DFT results

Ag2InBS4 [I-4] by PET-OMAD-S (machine-learned potential) (remark: without LO-TO splitting) → ω_max(Γ) 602 cm^-1
orthorhombic Sr₂HfS₄ [Pbam] by PET-OMAD-S (machine-learned potential) (remark: without LO-TO splitting) → ω_max(Γ) 330 cm^-1
tetragonal Ge₅S₂SeTe₂ [I4mm] by PET-MAD-S 1.6 (machine-learned potential) (remark: without LO-TO splitting) → ω_max(Γ) 271 cm^-1
tetragonal SrMg₂Cu₂ [I4/mmm] by HSE06 hybrid DFT (remark: without LO-TO splitting) → ω_max(Γ) 242 cm^-1
tetragonal ScRhSnAl₄ [P4/mmm] by HSE06 hybrid DFT (remark: without LO-TO splitting) → ω_max(Γ) 387 cm^-1
rhombohedral NiAuSn₆ [R-3] by SevenNet-0 (machine-learned potential) (remark: without LO-TO splitting) → ω_max(Γ) 176 cm^-1
HfSnSe4 [P-3m1] by r2SCAN+D3(BJ) (remark: without LO-TO splitting) → ω_max(Γ) 263 cm^-1
orthorhombic AgCuCoSn [Pmmm], shear strain of +1.5% between the [010] and [100] directions by r2SCAN meta-GGA (remark: without LO-TO splitting) → ω_max(Γ) 212 cm^-1